1. A15 V₃Ir (Pm3̄n), lead atom occupying an iridium lattice site (Pb_{Ir}), 12.5% Pb doping: r2SCAN+rVV10 DOS within ~0.4 eV of E_F 0.833 states/eV per atom
2. inverse Heusler Fe₂CoGe (110), 8.0 Å slab: GGA-PBEsol magnetic moment 1.37 μB per atom